## NbTa8 (I4/mmm)
PET-OMat-S (machine-learned potential) results
remark: without LO-TO splitting
top zone-centre optical mode: 164 1/cm

## Cs2Na2HfSe4 (C222)
MACE-MPA-0 (machine-learned potential) results
remark: without LO-TO splitting
top zone-centre optical mode: 243 1/cm

## FePtNi3 (Imm2)
PET-OMat-S (machine-learned potential) results
remark: without LO-TO splitting
top zone-centre optical mode: 246 1/cm

## Al4Ru2CoCu (Amm2)
PET-OMat-S (machine-learned potential) results
remark: without LO-TO splitting
top zone-centre optical mode: 436 1/cm